Relaxed structures from a DFT study of interstitial H in amorphous In-Hf oxide (In:Hf = 5:1)

They can include metastable forms and reference structures, such as a clean host or a free molecule. Learned potentials proposed many of the starting structures, and made any amorphous part.

A periodic cell (HHf10In50O95, charge -1), relaxed in r2SCAN:
156
Lattice="12.6233 0 0 0 12.6233 0 0 0 12.6233" pbc="T T T"
O 3.024 0.135 0.055
O 11.814 7.282 0.08
O 9.896 5.325 0.241
O 2.418 4.175 0.264
O 3.406 7.104 0.286
In 7.455 8.84 0.261
O 3.96 10.091 0.259
In 11.533 12.251 0.419
In 7.812 5.553 0.483
In 1.349 7.007 0.507
In 3.115 2.236 0.581
In 10.196 3.04 0.59
O 10.853 10.231 0.591
Hf 6.182 2.884 0.949
O 5.676 4.938 0.943
In 7.774 12.155 0.991
In 2.137 10.972 1.076
O 1.124 1.845 1.16
In 0.574 3.881 1.246
O 8.266 3.133 1.326
O 1.129 9.03 1.324
O 8.955 7.779 1.578
O 10.957 1.181 1.747
O 6.068 8.103 1.729
O 8.176 10.289 1.723
In 4.66 6.461 1.816
O 5.702 11.703 1.751
O 4.64 1.753 1.867
In 10.468 6.236 2.089
O 0.429 11.621 2.145
O 11.288 4.029 2.222
O 1.033 5.768 2.175
Hf 9.954 9.418 2.294
In 4.899 9.772 2.315
O 8.271 5.661 2.581
O 8.223 0.175 2.904
O 3.291 10.947 2.91
In 0.521 0.868 2.965
O 6.295 3.208 3.029
O 11.342 7.968 2.967
In 4.412 0.193 3.21
In 0.353 9.497 3.228
O 3.413 7.368 3.255
In 8.197 3.82 3.47
In 7.471 7.441 3.493
In 10.047 0.701 3.649
O 11.029 10.56 3.571
O 0.649 2.81 3.824
O 5.689 6.15 3.92
O 2.433 0.741 4.012
O 3.114 4.278 3.971
Hf 1.984 6.03 3.994
O 8.641 9.182 4.032
In 7.723 11.166 4.15
O 10.494 5.605 4.205
O 5.763 9.116 4.2
Hf 11.583 3.906 4.335
O 9.71 2.692 4.403
In 5.258 4.079 4.601
O 5.819 12.137 4.621
O 11.868 0.412 4.711
O 0.997 7.841 4.692
Hf 2.37 2.65 5.018
O 0.434 5.17 4.951
Hf 4.6 7.541 5.062
O 0.695 10.402 5.137
O 4.364 2.208 5.164
In 11.679 7.041 5.152
O 9.456 12.001 5.239
O 7.429 4.097 5.492
O 7.891 6.943 5.604
Hf 11.186 10.874 5.634
O 3.104 6.352 5.713
In 1.875 11.977 5.713
O 10.9 8.807 5.87
O 3.724 9.19 5.884
In 5.306 10.539 5.935
In 8.714 8.786 6.227
O 7.408 10.457 6.202
O 11.475 3.315 6.277
O 1.437 1.269 6.413
O 3.819 12.123 6.421
In 5.364 0.967 6.48
In 8.784 2.713 6.505
In 1.752 8.809 6.531
O 7.359 1.15 6.623
O 5.208 4.662 6.723
In 11.848 1.269 6.789
O 2.217 3.622 6.87
Hf 6.977 5.654 6.934
O 5.574 7.275 6.868
O 11.862 6.203 7.113
O 12.248 11.844 7.163
O 9.907 10.497 7.28
In 8.555 12.156 7.326
O 9.885 1.261 7.545
In 0.195 4.365 7.57
In 3.401 5.342 7.605
O 2.207 10.68 7.62
O 8.719 4.437 7.781
O 5.654 11.482 7.906
O 9.158 7.614 8.037
O 2.728 7.567 8.062
O 0.254 8.911 8.084
O 4.116 1.346 8.284
In 10.264 5.84 8.341
In 2.09 1.93 8.371
O 0.035 2.285 8.533
In 10.817 8.936 8.55
In 4.728 8.211 8.561
Hf 3.728 11.73 8.591
O 1.66 5.249 8.848
In 0.503 10.942 8.85
O 6.838 5.803 9.046
O 6.642 8.871 9.146
H 9.22 9.691 9.312
In 1.037 7.269 9.42
O 1.887 12.485 9.409
O 7.014 2.292 9.535
O 11.544 4.551 9.482
O 8.206 12.002 9.518
O 4.193 4.307 9.728
O 4.112 9.987 9.678
O 11.532 7.279 9.825
In 6.401 10.822 9.781
In 8.15 4.066 9.872
In 4.979 2.183 10.043
In 8.022 7.534 9.968
O 11.586 10.301 10.183
In 11.557 2.604 10.293
O 9.354 5.818 10.315
O 4.309 7.111 10.287
O 4.925 12.524 10.342
O 2.201 2.36 10.485
In 8.148 1.06 10.819
In 2.313 4.452 10.8
In 9.518 10.687 10.834
In 5.533 5.547 10.884
O 9.536 2.653 10.993
O 1.502 8.598 11.034
In 1.416 0.529 11.34
Hf 11.289 5.817 11.328
O 0.874 5.904 11.3
O 12.003 0.894 11.352
In 3.564 8.66 11.446
O 8.928 8.793 11.438
O 7.031 4.189 11.635
O 6.907 6.993 11.821
O 6.724 10.7 11.883
O 4.777 2.682 12.024
In 12.367 9.309 12.027
O 11.897 3.824 12.104
O 0.711 11.278 12.106
O 9.385 12.348 12.113
In 4.995 12.003 12.372
O 6.829 1.046 12.523

A periodic cell (HHf10In50O95, charge -1), relaxed in HSE06:
156
Lattice="12.6233 0 0 0 12.6233 0 0 0 12.6233" pbc="T T T"
O 11.842 7.336 0.009
O 3.013 0.144 0.062
O 2.432 4.149 0.233
In 7.464 8.833 0.244
O 9.902 5.354 0.263
O 3.404 7.126 0.287
O 3.934 10.096 0.255
In 11.554 12.266 0.45
In 7.807 5.534 0.484
In 1.349 7.04 0.472
In 3.117 2.229 0.605
In 10.196 3.053 0.623
O 10.875 10.249 0.586
Hf 6.18 2.877 0.973
O 5.69 4.926 0.987
In 7.778 12.136 0.971
In 2.117 10.977 1.089
O 1.148 1.908 1.249
In 0.584 3.917 1.215
O 8.264 3.199 1.334
O 1.126 9.048 1.358
O 8.95 7.78 1.572
O 10.899 1.207 1.729
O 6.061 8.117 1.714
O 8.198 10.276 1.668
O 5.701 11.699 1.726
In 4.667 6.475 1.789
O 4.633 1.76 1.902
O 1.084 5.781 2.124
In 10.407 6.211 2.141
O 0.411 11.705 2.097
O 11.315 4.045 2.236
Hf 9.96 9.405 2.268
In 4.902 9.782 2.295
O 8.238 5.688 2.593
O 8.242 0.133 2.885
O 11.326 7.925 2.95
O 3.302 10.958 2.885
In 0.545 0.889 3.002
O 6.302 3.197 3.063
In 4.418 0.175 3.197
O 3.426 7.351 3.242
In 0.345 9.435 3.251
In 8.175 3.863 3.498
In 7.445 7.472 3.494
In 10.031 0.733 3.644
O 11.074 10.506 3.557
O 0.64 2.794 3.91
O 5.687 6.153 3.938
O 2.454 0.731 4.043
O 3.099 4.274 4.004
Hf 1.983 6.028 3.967
O 8.631 9.202 4.008
O 10.444 5.587 4.238
O 5.75 9.111 4.181
In 7.731 11.177 4.159
Hf 11.571 3.902 4.349
O 9.674 2.705 4.413
In 5.242 4.087 4.605
O 5.814 12.121 4.606
O 11.845 0.416 4.694
O 0.989 7.847 4.693
O 0.392 5.217 4.871
Hf 2.369 2.638 5.054
Hf 4.59 7.547 5.051
O 0.714 10.416 5.122
O 4.369 2.237 5.219
In 11.671 7.015 5.158
O 9.466 11.991 5.211
O 7.408 4.107 5.518
O 7.87 6.975 5.607
Hf 11.195 10.869 5.606
O 3.074 6.379 5.698
In 1.904 11.965 5.723
O 10.903 8.789 5.849
O 3.725 9.207 5.865
In 5.316 10.536 5.931
In 8.729 8.792 6.213
O 7.413 10.456 6.191
O 11.515 3.301 6.282
O 1.444 1.241 6.439
O 3.841 12.121 6.435
In 5.353 0.969 6.495
In 8.74 2.707 6.517
In 1.767 8.804 6.526
O 7.34 1.127 6.644
O 5.176 4.707 6.721
In 11.847 1.265 6.781
O 2.181 3.617 6.89
Hf 6.958 5.677 6.932
O 5.557 7.301 6.868
O 11.842 6.144 7.1
O 12.229 11.843 7.148
O 9.911 10.481 7.248
In 8.573 12.146 7.314
O 9.874 1.254 7.488
In 0.171 4.334 7.633
In 3.357 5.362 7.562
O 2.209 10.682 7.604
O 8.713 4.427 7.794
O 5.646 11.427 7.918
O 9.173 7.618 8.037
O 2.729 7.567 8.062
O 0.262 8.904 8.069
O 4.115 1.339 8.309
In 10.258 5.834 8.345
In 2.081 1.908 8.383
In 10.83 8.928 8.537
O 0.018 2.254 8.556
In 4.732 8.213 8.571
Hf 3.74 11.718 8.602
In 0.499 10.941 8.807
O 1.67 5.254 8.851
O 6.85 5.819 9.034
O 6.64 8.863 9.171
H 9.249 9.714 9.287
In 1.045 7.266 9.424
O 1.88 12.461 9.401
O 11.534 4.532 9.494
O 8.207 12.005 9.506
O 7.02 2.293 9.564
O 4.092 9.97 9.68
O 4.209 4.289 9.773
O 11.544 7.255 9.783
In 6.422 10.814 9.782
In 8.166 4.058 9.884
In 8.035 7.538 9.965
In 4.99 2.185 10.061
O 11.61 10.301 10.159
In 11.569 2.599 10.331
O 9.359 5.818 10.314
O 4.327 7.124 10.293
O 4.925 12.507 10.347
O 2.176 2.351 10.473
In 8.158 1.053 10.826
In 2.326 4.439 10.793
In 5.559 5.566 10.834
In 9.545 10.693 10.812
O 9.543 2.643 10.993
O 1.51 8.559 11.056
In 1.435 0.501 11.321
Hf 11.297 5.832 11.33
O 0.874 5.874 11.3
O 12.044 0.913 11.408
In 3.568 8.665 11.444
O 8.917 8.819 11.409
O 7.017 4.214 11.617
O 6.928 6.986 11.824
O 6.695 10.69 11.876
In 12.378 9.339 12.011
O 4.79 2.618 12.052
O 11.874 3.832 12.123
O 0.734 11.264 12.095
O 9.388 12.332 12.086
In 4.974 11.978 12.363
O 6.878 1.06 12.546

A periodic cell (HHf10In50O95, charge -1), relaxed in r2SCAN:
156
Lattice="12.6233 0 0 0 12.6233 0 0 0 12.6233" pbc="T T T"
O 11.829 7.257 0.033
In 7.605 8.981 0.13
O 2.447 4.158 0.234
O 3.893 10.164 0.244
O 9.925 5.308 0.257
O 3.387 7.189 0.304
In 3.139 2.218 0.536
In 7.868 5.744 0.482
In 1.343 7.043 0.489
In 10.19 3.086 0.621
O 10.845 10.098 0.702
In 11.441 12.096 0.69
O 5.671 5.094 0.798
Hf 6.236 2.954 0.901
In 2.07 11.028 1.026
In 7.754 12.177 0.992
O 1.181 1.906 1.297
In 0.612 3.909 1.256
O 9.028 7.793 1.305
O 1.087 9.072 1.306
O 8.295 3.159 1.42
O 6.11 8.155 1.673
O 5.691 11.733 1.725
O 10.997 1.165 1.843
O 4.697 1.731 1.795
In 4.662 6.538 1.803
O 8.174 10.307 1.801
O 1.04 5.797 2.148
In 10.488 6.177 2.107
O 0.421 11.616 2.206
O 11.31 4.033 2.265
Hf 9.929 9.313 2.348
In 4.897 9.796 2.254
O 8.266 5.783 2.589
O 8.2 0.169 2.929
O 6.244 3.393 2.945
O 3.281 10.968 2.862
In 0.487 0.888 3.012
O 11.308 7.871 3.018
In 4.413 0.215 3.191
In 0.368 9.488 3.245
O 3.378 7.368 3.255
In 8.175 3.912 3.483
In 7.364 7.465 3.556
O 11.053 10.456 3.62
In 9.986 0.701 3.724
O 5.644 6.169 3.919
O 2.426 0.722 4.007
O 0.601 2.778 3.965
O 3.062 4.276 3.987
Hf 1.948 6.029 3.986
O 8.647 9.076 4.058
In 7.685 11.085 4.075
O 5.763 9.099 4.179
O 10.393 5.561 4.26
O 9.653 2.693 4.417
Hf 11.532 3.893 4.382
In 5.211 4.092 4.584
O 5.815 12.102 4.588
O 11.813 0.365 4.741
O 0.958 7.851 4.694
O 0.356 5.215 4.895
Hf 2.362 2.625 5.031
O 4.38 2.18 5.074
Hf 4.542 7.548 5.06
In 11.632 7.015 5.157
O 0.675 10.401 5.167
O 9.424 11.861 5.244
O 7.395 4.088 5.489
O 3.044 6.369 5.719
O 7.853 6.927 5.682
Hf 11.166 10.84 5.682
In 1.933 11.929 5.671
O 3.678 9.231 5.783
In 5.286 10.543 5.936
O 10.881 8.787 5.986
O 7.383 10.424 6.158
O 11.421 3.302 6.322
In 8.659 8.764 6.309
In 5.356 0.984 6.447
O 1.455 1.202 6.412
O 3.842 12.127 6.413
In 8.776 2.707 6.502
In 1.779 8.782 6.528
O 7.344 1.149 6.601
O 5.167 4.619 6.704
In 11.888 1.244 6.776
O 2.208 3.599 6.857
O 5.505 7.232 6.856
Hf 6.927 5.617 6.957
O 11.825 6.162 7.118
O 12.182 11.792 7.204
In 8.44 12.087 7.274
O 9.869 1.153 7.398
O 9.812 10.418 7.51
In 0.16 4.311 7.649
In 3.396 5.337 7.605
O 2.248 10.682 7.622
O 8.694 4.409 7.796
O 5.661 11.452 7.911
O 2.791 7.549 8.091
O 9.22 7.63 8.091
O 0.363 8.87 8.086
O 4.162 1.342 8.242
In 2.12 1.895 8.352
In 10.259 5.763 8.37
In 10.95 8.783 8.435
O 0.072 2.261 8.51
In 4.767 8.186 8.594
Hf 3.753 11.749 8.614
O 1.659 5.235 8.837
In 0.543 10.936 8.849
H 10.3 0.625 8.902
O 6.85 5.821 9.048
O 6.688 8.9 8.995
O 11.504 4.419 9.527
In 1.105 7.254 9.457
O 8.103 11.985 9.482
O 1.885 12.47 9.462
O 7.05 2.316 9.587
O 4.259 4.405 9.722
O 4.153 9.992 9.699
O 10.537 0.441 9.847
O 11.595 7.193 9.79
In 6.39 10.779 9.827
In 8.17 4.087 9.923
In 8.023 7.559 9.9
In 4.962 2.208 10.031
O 11.565 10.144 10.062
O 9.373 5.849 10.337
O 4.925 12.55 10.343
O 2.473 2.365 10.398
In 11.622 2.368 10.395
O 4.394 7.168 10.367
In 9.735 11.069 10.523
In 8.274 1.095 10.819
In 2.365 4.438 10.775
In 5.542 5.567 11.012
O 1.486 8.671 11.028
O 8.886 9.209 10.982
O 9.579 2.738 11.126
In 1.163 0.709 11.318
Hf 11.326 5.733 11.312
O 0.933 5.904 11.284
In 3.556 8.715 11.449
O 7.121 4.263 11.705
O 7.026 7.145 11.761
O 6.651 10.744 11.933
O 4.83 2.756 12.013
In 12.286 9.277 12
O 0.439 11.387 12.094
O 11.946 3.822 12.16
O 9.454 12.342 12.232
In 4.927 12.062 12.37
O 6.913 1.118 12.516
O 2.893 0.154 12.582

A periodic cell (HHf10In50O95, charge -1), relaxed in HSE06:
156
Lattice="12.6233 0 0 0 12.6233 0 0 0 12.6233" pbc="T T T"
In 7.613 8.972 0.116
O 2.446 4.117 0.206
O 3.866 10.143 0.238
O 9.919 5.344 0.266
O 3.38 7.183 0.289
In 7.842 5.72 0.494
In 1.338 7.056 0.467
In 3.138 2.197 0.553
In 10.179 3.127 0.631
O 10.864 10.101 0.714
In 11.437 12.094 0.713
Hf 6.228 2.942 0.947
O 5.724 5.049 0.925
In 2.058 11.024 1.038
In 7.748 12.162 0.978
In 0.616 3.914 1.233
O 1.193 1.926 1.337
O 9.023 7.796 1.304
O 1.088 9.077 1.323
O 8.291 3.249 1.426
O 6.095 8.159 1.67
O 5.679 11.738 1.681
O 10.987 1.164 1.842
In 4.667 6.544 1.768
O 8.173 10.294 1.757
O 4.67 1.756 1.851
O 1.08 5.79 2.107
In 10.434 6.165 2.141
In 4.912 9.805 2.243
O 0.426 11.632 2.213
O 11.319 4.043 2.267
Hf 9.92 9.304 2.333
O 8.247 5.811 2.61
O 3.303 10.97 2.84
O 8.236 0.126 2.911
In 0.496 0.892 3.025
O 6.279 3.31 3.023
O 11.288 7.849 3.008
In 4.413 0.197 3.179
O 3.401 7.34 3.24
In 0.356 9.478 3.248
In 8.169 3.948 3.511
In 7.341 7.483 3.568
O 11.065 10.428 3.618
In 9.985 0.723 3.724
O 2.437 0.714 4.023
O 0.596 2.766 3.994
O 3.056 4.273 4.009
Hf 1.948 6.027 3.96
O 5.658 6.16 3.962
O 8.626 9.097 4.042
In 7.705 11.099 4.091
O 5.747 9.089 4.17
O 10.371 5.549 4.275
O 9.634 2.701 4.428
Hf 11.53 3.889 4.385
In 5.202 4.088 4.588
O 5.817 12.079 4.558
O 11.804 0.371 4.734
O 0.954 7.862 4.681
O 0.336 5.239 4.835
Hf 2.358 2.617 5.048
O 4.373 2.202 5.134
In 11.631 7.005 5.149
Hf 4.535 7.545 5.052
O 0.69 10.415 5.16
O 9.434 11.868 5.237
O 7.399 4.103 5.522
O 3.017 6.389 5.705
O 7.848 6.96 5.694
Hf 11.175 10.84 5.665
In 1.951 11.931 5.679
O 3.694 9.232 5.804
In 5.296 10.545 5.926
O 10.883 8.777 5.973
O 7.391 10.43 6.157
O 11.462 3.291 6.317
In 8.676 8.775 6.304
O 1.461 1.188 6.428
O 3.863 12.126 6.411
In 5.344 0.989 6.466
In 8.743 2.704 6.515
In 1.786 8.787 6.518
O 7.326 1.133 6.625
O 5.146 4.651 6.701
In 11.889 1.246 6.773
O 2.185 3.595 6.866
Hf 6.915 5.638 6.95
O 5.491 7.245 6.858
O 11.806 6.117 7.094
O 12.166 11.801 7.198
In 8.463 12.088 7.269
O 9.863 1.163 7.374
O 9.822 10.411 7.486
In 3.36 5.347 7.562
O 2.245 10.697 7.603
In 0.149 4.294 7.684
O 8.696 4.399 7.819
O 5.644 11.403 7.917
O 2.779 7.551 8.083
O 9.237 7.644 8.095
O 0.369 8.878 8.072
O 4.165 1.33 8.265
In 2.119 1.888 8.358
In 10.257 5.766 8.366
In 10.964 8.785 8.422
O 0.071 2.248 8.519
In 4.753 8.206 8.58
Hf 3.757 11.742 8.619
O 1.67 5.235 8.832
In 0.54 10.942 8.814
H 10.265 0.669 8.901
O 6.866 5.843 9.033
O 6.673 8.882 9.026
O 11.496 4.41 9.531
In 1.111 7.251 9.456
O 8.108 11.972 9.474
O 1.875 12.449 9.467
O 7.064 2.314 9.624
O 4.273 4.381 9.743
O 11.609 7.179 9.75
O 4.131 9.982 9.7
O 10.482 0.49 9.846
In 6.403 10.769 9.817
In 8.199 4.076 9.943
In 8.046 7.573 9.901
O 11.566 10.161 10.043
In 4.972 2.203 10.056
O 9.382 5.854 10.327
O 4.393 7.18 10.346
O 4.929 12.533 10.346
O 2.479 2.361 10.381
In 11.63 2.37 10.415
In 9.738 11.073 10.517
In 8.299 1.094 10.833
In 2.382 4.428 10.769
In 5.594 5.604 10.874
O 1.484 8.657 11.031
O 8.889 9.219 10.975
O 9.584 2.75 11.154
In 1.166 0.701 11.306
Hf 11.335 5.749 11.308
O 0.946 5.891 11.273
In 3.548 8.705 11.439
O 7.08 4.316 11.669
O 7.04 7.142 11.761
O 6.631 10.721 11.914
O 4.845 2.679 12.049
In 12.295 9.306 11.994
O 0.425 11.397 12.112
O 11.93 3.844 12.172
O 9.462 12.315 12.223
In 4.89 11.998 12.343
O 2.881 0.142 12.588
O 6.995 1.154 12.554
O 11.853 7.297 12.595
